Calculated properties

* CuPt-ordered AsGa₂P (112̄0) (R3m), d_slab = 5.9 Å: PBEsol theoretical band-gap energy 0.20 eV [experimental value: bulk GaP0.5As0.5 (alloy, F-43m): band gap = 2.05 eV]
* AsGa (110), d_slab = 16.3 Å: rSCAN electron affinity 4.19 eV [experimental value: electron affinity = 4.07 eV (single crystal, (110) face, photoelectric threshold minus gap)]
* Cu2InGaO4 (P-6m2), neutral O interstitial, 48-atom cell, from the pure elements: MACE-MPA-0 (machine-learned potential) energy of formation -0.14 eV
* Na3AuS2 (R-3c), neutral Li interstitial, 24-atom cell, from the pure elements: PBE (remark: doubtful: it includes the strain energy of another functional's geometry) energy of formation 0.88 eV